Simulation summary

H interstitial in amorphous In-Sn-O (In:Sn = 5:1), sample-averaged, EF = CBM, ½H₂ reference by r2SCAN (remark: a learned potential made the glass; not checked against measurements) → formation energy at the most stable site (charge +1) -1.88 eV, formation energy at the most stable site (charge -1, counting only the hydride at -1) 1.28 eV
H interstitial in amorphous Sn-Zn-O (Sn:Zn = 1:1), 155-atom cell, configuration 5, Fermi energy at the conduction band edge, ½H₂ reference by HSE06 (remark: a learned potential made the glass; not checked against measurements; includes a lasting rearrangement of the glass) → formation energy at the most stable site (charge -1, as a hydroxyl beside two trapped electrons) 0.21 eV
oxygen vacancy in amorphous indium–zinc oxide (In:Zn atomic ratio 2:1), 168-atom cell, configuration 7, Fermi energy at the conduction band edge, ½O₂ reference by HISS (remark: a learned potential made the glass; not checked against measurements) → formation energy at the most stable site (charge +2) 2.10 eV
interstitial H in amorphous In-Si oxide (In:Si = 5:1), 155-atom sample no. 1, Fermi level at the conduction band minimum, against ½H2 by HSE06 (remark: a learned potential made the glass; not checked against measurements) → formation energy at the most stable site (charge +1) -1.22 eV, formation energy at the most stable site (charge -1, counting only the hydride at -1) 0.57 eV
hydrogen interstitial (H_i) in a-In-Ga-Zn-O with In:Ga:Zn = 2:1:1, 171-atom cell, configuration 8, Fermi energy at the conduction band edge, ½H₂ reference by HSE06 (relaxed in HSE06) (remark: a learned potential made the glass; not checked against measurements) → formation energy at the most stable site (charge -1, counting only the hydride at -1) 0.74 eV
H interstitial in amorphous InGaZnO₄, 168-atom cell, configuration 2, Fermi energy at the conduction band edge, ½H₂ reference by HISS (remark: a learned potential made the glass; not checked against measurements) → formation energy at the most stable site (charge -1, as a hydroxyl beside two trapped electrons) 0.26 eV
hydrogen interstitial (H_i) in a-In-Sn-Zn-O with In:Sn:Zn = 1:1:1, 150-atom cell, configuration 2, Fermi energy at the conduction band edge, ½H₂ reference by r2SCAN (remark: a learned potential made the glass; not checked against measurements) → formation energy at the most stable site (charge +1) -1.73 eV, formation energy at the most stable site (charge -1, counting only the hydride at -1) 1.01 eV, formation energy at the most stable site (charge -1, as a hydroxyl beside two trapped electrons) 0.02 eV
H interstitial in amorphous In-W-O (In:W = 14:1), 156-atom cell, configuration 6, Fermi energy at the conduction band edge, ½H₂ reference by HSE06 (remark: a learned potential made the glass; not checked against measurements) → formation energy at the most stable site (charge +1) -1.58 eV, formation energy at the most stable site (charge -1, counting only the hydride at -1) 0.95 eV, formation energy at the most stable site (charge -1, as a hydroxyl beside two trapped electrons) 0.42 eV
H interstitial in amorphous In-Mg-O (In:Mg = 5:1), 145-atom cell, configuration 1, Fermi energy at the conduction band edge, ½H₂ reference by HSE06 (remark: a learned potential made the glass; not checked against measurements) → formation energy at the most stable site (charge +1) -1.43 eV, formation energy at the most stable site (charge -1, counting only the hydride at -1) 0.99 eV, formation energy at the most stable site (charge -1, as a hydroxyl beside two trapped electrons) 0.50 eV
interstitial H in amorphous In-Ga-Zn oxide (In:Ga:Zn = 10:1:1), 177-atom sample no. 7, Fermi level at the conduction band minimum, against ½H2 by HISS (remark: a learned potential made the glass; not checked against measurements) → formation energy at the most stable site (charge +1) -1.53 eV
interstitial H in amorphous In-Ga-Zn oxide (In:Ga:Zn = 1:4:1), 174-atom sample no. 8, Fermi level at the conduction band minimum, against ½H2 by DD-PBE0 (remark: a learned potential made the glass; not checked against measurements) → formation energy at the most stable site (charge -1, counting only the hydride at -1) -0.12 eV